DFT results

With hybrid DFT (HSE06), we obtain for the Ga2AgAu4La (11-20) surface [R-3m, #166] (8.9-Å-thick slab) a calculated band gap of 0.00 eV.
With DFT (r2SCAN), we obtain for GaFe2B2 [Cmmm, #65] a volume of 9.2 Å³ per atom.
Calculations on a sheet of Sn2Pt2SSe7 [Cm] (1 layer) with r2SCAN+rVV10 yield an electron effective mass of 0.46 m_0.
Calculations on Ir4In3YO14 [R-3m, #166] with DFT-PBEsol yield a N(E) within ~0.4 eV of EF of 0.529 states/eV per atom, a spin polarisation in the vicinity of the Fermi level of -4.69 %, an isotropic shear modulus μ (Hill approximation) of 92.39 GPa, a Young's modulus (Voigt–Reuss–Hill average) of 240.8 GPa, a maximum phonon frequency at Γ (simulation cell) of 742.6 cm⁻¹ and a maximum site-projected spin moment of 0.275 μ_B.
With DFT (LDA), we obtain for Al substituting for Ge (10-fold site) in HfTi3Ge2Si6 [C2] (1 in 6) a N(E) within ~0.4 eV of EF of 0.383 states/eV per atom.
Calculations on the Ru5TaTi4 (110) surface [P4/mmm, #123] (8.7-Å-thick slab) with vdW-DF-cx yield a N(E) within ~0.2 eV of EF of 0.719 states/eV per atom.
Calculations on the AgW6 (10-10) surface [R-3, #148] (3.4-Å-thick slab) with DFT-PBEsol yield a γ_surf of 2.80 J/m2.
Calculations on a neutral vacancy on the chromium sublattice in 2H-CrS2 (24-atom supercell) with r2SCAN+rVV10 (remark: doubtful) yield a total spin magnetic moment of the cell of 4 μ_B and a maximum site-projected spin moment of 1.877 μ_B.